Ag2(NH3)4SO4 (P-421c) | r2SCAN+rVV10 | n-type DOS effective mass: 0.85 m_0 | effective DOS N_c (T = 300 K): 2e+19 cm⁻³ | E_CB2 − E_CB1: 0.88 eV | effective mass of a hole (m*_h): 1.3 m_0 | density of states effective mass of holes: 3.3 m_0 | VB effective density of states at 300 K: 1.5e+20 cm⁻³
VNi5Zn4 (P4/mmm) | r2SCAN | Drude plasma energy ħΩ_p: 4.92 eV | rms band velocity at the Fermi level: 4.66 ×10⁵ m/s | ρ_0λ product: 10.4 ×10⁻¹⁶ Ω m² | smallest principal plasma frequency: 4.75 eV | maximum Drude plasma frequency: 5.23 eV | best-axis ρλ: 10.2 ×10⁻¹⁶ Ω m²